Within DFT-r2SCAN, IrBe2O4 [I-42d] is found to have a compression modulus of 156 GPa.

NbMnC2 [R-3m] was studied in DFT-r2SCAN, where its compression modulus equals 253 GPa.